Computed values

crystal  space group  system  method  remark  result  expt.
SrO4Br2  Ccce  -  r2SCAN+D3(BJ)  -  formation enthalpy -0.96 eV per atom  -
WCuAl₂  I4/mmm  -  OFR2  -  mean density of states in a window of roughly ±0.2 eV centred on EF 0.971 states/eV per atom; Fermi velocity averaged over the Fermi surface 2.262 10⁵ m/s  -
YHf₂N₃  P3̄m1  -  r2SCAN+D3(BJ)-ATM  -  atomic volume 12.3 Å³/atom  -
LaPd₂Pt₂Ag  Imm2  -  r2SCAN  without LO-TO splitting  highest-frequency Γ mode without LO–TO splitting 255 cm-1  -
NaPSe2  R3m  -  PBEsol  doubtful; without LO-TO splitting  highest-frequency Γ mode without LO–TO splitting 326 cm-1  -
Mg2ZrO4  Imma  -  PBEsol  -  formation enthalpy -3.01 eV per atom  -
MgPbS₂  C2/m  -  PBEsol  -  εs 51.9  -
BaCO₃ (barium carbonate)  R3m  +1% biaxial strain in the (0001) plane, other dimensions held  WC  -  theoretical Eg 4.54 eV  -
YIrP₂  I4̄m2  on the lattice of YNiP2  optB88-vdW  without LO-TO splitting  highest-frequency Γ mode without LO–TO splitting 459 cm-1  -
Y₆Ge₃Se₂S  C2/m  -  SevenNet-l3i5 (machine-learned potential)  without LO-TO splitting  highest-frequency Γ mode without LO–TO splitting 195 cm-1  -
ordered GaP₀.₈As₀.₂  I4̄m2  -  r2SCAN  without LO-TO splitting  highest-frequency Γ mode without LO–TO splitting 387 cm-1  -
Ga2AlN2As  Cm  -  PBEsol  -  mean density of states in a window of roughly ±0.2 eV centred on EF 0.078 states/eV per atom; Hill shear modulus 69.24 GPa; E_Hill 176.6 GPa; Voigt-Reuss-Hill Poisson ratio ν_VRH 0.275; calculated Vickers hardness (empirical relation) 10.46 GPa; longitudinal wave speed cL in a polycrystal 6.493 km s⁻¹  -
Nb₅Ru  P4/mmm  -  HSE06  -  mean density of states in a window of roughly ±0.2 eV centred on EF 0.670 states/eV per atom  -
BaO (barium oxide)  F4̄3m  -  r2SCAN  -  theoretical Eg 2.66 eV  BaO (rocksalt, Fm-3m): band gap 4.0 eV
BaSbBiO₆  P312  -  r2SCAN  -  εs 10.4  -
ZrSn₂S₄Se₂  Cm  -  rVV10  -  atomic volume 24.9 Å³/atom  -